According to HSE06 + SOC, the interface of InP with AlAs, coherently strained to (001)-oriented In0.8125Al0.1875P has a conduction band discontinuity ΔE_c (positive if higher in AlAs) of 0.312 eV, a valence band discontinuity ΔE_v (positive if higher in InP) of 0.049 eV, a computed band gap of InP of 1.405 eV and a computed band gap of AlAs of 1.766 eV.
According to a dielectric-dependent hybrid + SOC, the interface of K0.5Na0.5TaO3 with AgTaO3, coherently strained to (001)-oriented GdScO3 (remark: this method failed a lab check: barrier for electrons) has a conduction band discontinuity ΔE_c (positive if higher in AgTaO3) of 0.058 eV.
At the HSE06 + SOC level, the interface of InP with InAsP (P fraction 0.875), coherently strained to (001)-oriented InP shows a conduction band discontinuity ΔE_c (positive if higher in InAs0.125P0.875) of -0.058 eV, a valence band discontinuity ΔE_v (positive if higher in InP) of -0.092 eV, a computed band gap of InP of 1.384 eV and a computed band gap of InAs0.125P0.875 of 1.234 eV.
At the HSE06 + SOC level, the interface of Al0.875Ga0.125As0.8125Sb0.1875 with GaAs, coherently strained to (001)-oriented GaAs shows a conduction band discontinuity ΔE_c (positive if higher in GaAs) of -0.055 eV, a valence band discontinuity ΔE_v (positive if higher in Al0.875Ga0.125As0.8125Sb0.1875) of -0.152 eV, a computed band gap of Al0.875Ga0.125As0.8125Sb0.1875 of 1.511 eV and a computed band gap of GaAs of 1.304 eV.
At the HSE06 + SOC level, the interface of Ge with AlGaAs (Al fraction 0.8125), coherently strained to (110)-oriented Ge (remark: this method failed a lab check: barrier for electrons) shows a conduction band discontinuity ΔE_c (positive if higher in Al0.8125Ga0.1875As) of 0.112 eV.
According to HSE06 + SOC, the interface of InAs with AlPSb (Sb fraction 0.875), coherently strained to (110)-oriented InAs has a conduction band discontinuity ΔE_c (positive if higher in AlP0.125Sb0.875) of 1.290 eV, a valence band discontinuity ΔE_v (positive if higher in InAs) of -0.146 eV, a computed band gap of InAs of 0.300 eV and a computed band gap of AlP0.125Sb0.875 of 1.444 eV.
According to a dielectric-dependent hybrid + SOC, Ba0.5Sr0.5TiO3/KNb0.25Sb0.75O3 on PrScO3(001) (remark: this method failed a lab check: barrier for electrons) has a conduction band discontinuity ΔE_c (positive if higher in KNb0.25Sb0.75O3) of -0.919 eV.
At the HSE06 + SOC level, InAs0.875Sb0.125/AlSb on AlAs0.3125Sb0.6875(001) shows a conduction band discontinuity ΔE_c (positive if higher in AlSb) of 1.243 eV, a valence band discontinuity ΔE_v (positive if higher in InAs0.875Sb0.125) of -0.088 eV, a computed band gap of InAs0.875Sb0.125 of 0.137 eV and a computed band gap of AlSb of 1.293 eV.
At the HSE06 + SOC level, InP/InAs0.4375P0.5625 on InP(110) shows a conduction band discontinuity ΔE_c (positive if higher in InAs0.4375P0.5625) of -0.157 eV, a valence band discontinuity ΔE_v (positive if higher in InP) of -0.308 eV, a computed band gap of InP of 1.384 eV and a computed band gap of InAs0.4375P0.5625 of 0.919 eV.
According to HSE06 + SOC, Si0.3125Ge0.6875/Ge on Ge(001) has a conduction band discontinuity ΔE_c (positive if higher in Ge) of 0.151 eV, a valence band discontinuity ΔE_v (positive if higher in Si0.3125Ge0.6875) of -0.189 eV, a computed band gap of Si0.3125Ge0.6875 of 0.753 eV and a computed band gap of Ge of 0.716 eV.
According to a dielectric-dependent hybrid + SOC, the interface of PbHfO3 with SrZr0.75Ti0.25O3, coherently strained to (001)-oriented PbHfO3 (remark: this method failed a lab check: barrier for electrons) has a conduction band discontinuity ΔE_c (positive if higher in SrZr0.75Ti0.25O3) of 0.173 eV.
According to HSE06 + SOC, the interface of MgSTe (Te fraction 0.375) with In0.25Ga0.75As0.1875Sb0.8125, coherently strained to (110)-oriented InAs (remark: this method failed a lab check: barrier for electrons) has a conduction band discontinuity ΔE_c (positive if higher in In0.25Ga0.75As0.1875Sb0.8125) of -0.569 eV.
According to a dielectric-dependent hybrid + SOC, the interface of β-(Al0.375Ga0.625)2O3 with β-(Al0.25Ga0.75)2O3, coherently strained to (001)-oriented β-(Al0.25Ga0.75)2O3 has a conduction band discontinuity ΔE_c (positive if higher in β-(Al0.25Ga0.75)2O3) of -0.235 eV, a computed band gap of β-(Al0.375Ga0.625)2O3 of 5.868 eV and a computed band gap of β-(Al0.25Ga0.75)2O3 of 5.547 eV.
According to HSE06 + SOC, the interface of CdSSe (Se fraction 0.5625) with AlSb, coherently strained to (110)-oriented GaSb (remark: this method failed a lab check: barrier for electrons) has a conduction band discontinuity ΔE_c (positive if higher in AlSb) of 1.306 eV.
According to HSE06 + SOC, the interface of GaAsP (P fraction 0.0625) with GaP, coherently strained to (001)-oriented AlAs0.6875P0.3125 has a conduction band discontinuity ΔE_c (positive if higher in GaP) of -0.022 eV, a valence band discontinuity ΔE_v (positive if higher in GaAs0.9375P0.0625) of 0.348 eV, a computed band gap of GaAs0.9375P0.0625 of 1.416 eV and a computed band gap of GaP of 1.741 eV.
According to HSE06 + SOC, the interface of Hg0.625Mg0.375S0.8125Se0.1875 with ZnCdSe (Zn fraction 0.25), coherently strained to (001)-oriented ZnTe has a conduction band discontinuity ΔE_c (positive if higher in Zn0.25Cd0.75Se) of 0.339 eV, a valence band discontinuity ΔE_v (positive if higher in Hg0.625Mg0.375S0.8125Se0.1875) of -0.102 eV, a computed band gap of Hg0.625Mg0.375S0.8125Se0.1875 of 1.232 eV and a computed band gap of Zn0.25Cd0.75Se of 1.469 eV.
At the HSE06 + SOC level, the interface of Al0.1875Ga0.8125As0.25Sb0.75 with In0.625Ga0.375As0.8125Sb0.1875, coherently strained to (001)-oriented GaSb shows a conduction band discontinuity ΔE_c (positive if higher in In0.625Ga0.375As0.8125Sb0.1875) of -0.659 eV, a valence band discontinuity ΔE_v (positive if higher in Al0.1875Ga0.8125As0.25Sb0.75) of 0.201 eV, a computed band gap of Al0.1875Ga0.8125As0.25Sb0.75 of 0.580 eV and a computed band gap of In0.625Ga0.375As0.8125Sb0.1875 of 0.123 eV.
At the HSE06 + SOC level, the interface of Hg0.0625Zn0.9375S0.8125Te0.1875 with GaAsP (P fraction 0.4375), coherently strained to (110)-oriented Ge (remark: this method failed a lab check: barrier for electrons) shows a conduction band discontinuity ΔE_c (positive if higher in GaAs0.5625P0.4375) of 0.208 eV.
According to a dielectric-dependent hybrid + SOC, the interface of KTa0.5Nb0.5O3 with CaHfO3, coherently strained to (001)-oriented LaGa0.25Sc0.75O3 (remark: this method failed a lab check: barrier for electrons) has a conduction band discontinuity ΔE_c (positive if higher in CaHfO3) of 3.011 eV.
At the HSE06 + SOC level, the interface of GaAsP (P fraction 0.1875) with InAlP (In fraction 0.5625), coherently strained to (001)-oriented GaAs shows a conduction band discontinuity ΔE_c (positive if higher in In0.5625Al0.4375P) of 0.121 eV, a valence band discontinuity ΔE_v (positive if higher in GaAs0.8125P0.1875) of 0.623 eV, a computed band gap of GaAs0.8125P0.1875 of 1.459 eV and a computed band gap of In0.5625Al0.4375P of 2.203 eV.
At the a dielectric-dependent hybrid + SOC level, the interface of AgSbO3 with KNbO3, coherently strained to (001)-oriented SrTiO3 (remark: this method failed a lab check: barrier for electrons) shows a conduction band discontinuity ΔE_c (positive if higher in KNbO3) of 1.354 eV.
According to HSE06 + SOC, In0.25Ga0.75As/Al0.3125Ga0.6875As0.4375Sb0.5625 on InP(001) has a conduction band discontinuity ΔE_c (positive if higher in Al0.3125Ga0.6875As0.4375Sb0.5625) of 0.744 eV, a valence band discontinuity ΔE_v (positive if higher in In0.25Ga0.75As) of -0.226 eV, a computed band gap of In0.25Ga0.75As of 0.609 eV and a computed band gap of Al0.3125Ga0.6875As0.4375Sb0.5625 of 1.127 eV.
At the a dielectric-dependent hybrid + SOC level, the interface of Sr0.5Pb0.5Zr0.25Ti0.75O3 with LaAl0.25Sc0.75O3, coherently strained to (001)-oriented KTaO3 (remark: this method failed a lab check: barrier for electrons) shows a conduction band discontinuity ΔE_c (positive if higher in LaAl0.25Sc0.75O3) of 2.753 eV.
According to HSE06 + SOC, the interface of Zn0.6875Mg0.3125S0.4375Se0.5625 with Zn0.5625Cd0.4375S0.8125Te0.1875, coherently strained to (001)-oriented GaAs has a conduction band discontinuity ΔE_c (positive if higher in Zn0.5625Cd0.4375S0.8125Te0.1875) of -0.485 eV, a valence band discontinuity ΔE_v (positive if higher in Zn0.6875Mg0.3125S0.4375Se0.5625) of -0.409 eV, a computed band gap of Zn0.6875Mg0.3125S0.4375Se0.5625 of 2.893 eV and a computed band gap of Zn0.5625Cd0.4375S0.8125Te0.1875 of 1.999 eV.